Calculations on the initial uptake of bis(ethylcyclopentadienyl)ruthenium after the inhibitor butylphosphonic acid (100 Pa; a layer with a one-molecule gap in each cell wherever it stays, which leaves SiOCH with none) on (100) face of Cu₂O with 5.6 bridging OH groups per square nanometer, as a model of natively oxidized copper, against methylated amorphous SiO₂ with 2.8 Si-CH₃ and 1.4 OH groups per square nanometer, as a model of SiOCH (precursor at 10 Pa) with transition-state theory on optB88-vdW//r²SCAN+rVV10 (no better than guessing on published processes) (remark: r2SCAN+rVV10 missed its lab check on sticking probabilities; first steps on ideal surfaces, not a film's selectivity; one patch of a glass that a learned potential made; the limits are for a further step that takes 1 s or no time; the slab may have a lower form; this approach missed its lab check on selectivity; uptake on SiOCH may be too high; uptake on oxidised Cu is rough) yield a lower limit of log10 of the uptake rate on oxidised Cu over that on SiOCH at 150 °C of -20.0 and an upper limit of the base-10 logarithm of the uptake rate on oxidised copper relative to SiOCH at 150 °C of -16.3.